Crystal, Symmetry, System, Method, Result, experiment
Cs2MoOCl5, I4mm, "(100) surface plane, 3.6 Å thick layer", HSE06, net magnetization 0.11 Bohr magnetons per atom, -
InGaAl2N4, C2/m, -, HSE06, calculated electronic band gap 3.38 eV, -
Mn2ZnC, P63/mmc, -, PBEsol, unit-cell parameter a 2.811 angstrom; cell length c 12.46 angstrom, -
Sc4RhPd2Au, R-3m, "neutral Pd-on-Au antisite, 32-atom cell, from the pure elements", r²SCAN, E_f -0.08 eV, -
CuAg3Hg2Sn2S4Se4, P1, -, GAM, ΔE_mix vs. P1 Cu2HgSnS2Se2 and P1 Ag2HgSnS2Se2 8.518 meV/atom, -
YbCuSb (ytterbium copper antimonide), Cmc21, "point defect Sn_Sb, 1 in every 8 substituted", HSE06, DOS within ~0.4 eV of EF 0.175 states/eV per atom, -
TiTaO4, Cmm2, "Zr substituting for Ti (site 2 of 3), 1 in 6", PBEsol, energy of substitution -0.43 eV, -
NaAlI4, I-4, "(100) surface, 17.8 Å film", LDA, conduction band minimum below the vacuum level 3.06 eV, -
W3CoB3 (tungsten cobalt boride), Cmcm, "point defect Nb_W (15-fold site), 1 in every 18 substituted", r²SCAN+SOC, DOS within ~0.4 eV of EF 0.411 states/eV per atom, -
nickel orthogermanate, Fd-3m, -, MS-B86bl, maximum atom-resolved spin moment 1.652 Bohr magnetons, "ordered moment = 2.2 μB (cubic, for Ni, 4.2 K)"
Mn-Fe-Co compound Mn2Fe2Co, R3m, "(11-20) surface plane, 3.6 Å thick layer", SevenNet-l3i5 (machine-learned potential), E_surf 2.10 J/m2, -
B2 iron monosilicide, -, "point defect Os_Fe, 12.5% Os substitution", r²SCAN, unit-cell parameter a 2.762 angstrom; avg. dopant–NN distance (8 neighbors) 2.437 angstrom; ΔV/V (per-atom volumes) 3.913 %, -
NbWB (niobium tungsten boride), Cmcm, "(001) surface plane, 7.9 Å thick layer", PET-OMAD-S (machine-learned potential), E_surf 3.78 J/m2, -
Ga4Al3As4Sb3, P1, "point defect Sn_As (site 3 of 4), 1 in every 8 substituted", PBEsol, energy of substitution 1.30 eV, -
Y2AuP2O, C2/m, -, PBEsol, DOS within ~0.4 eV of EF 0.113 states/eV per atom, -
Rb2NaRhBr6, P-3m1, -, PBEsol, bulk modulus 9 GPa, -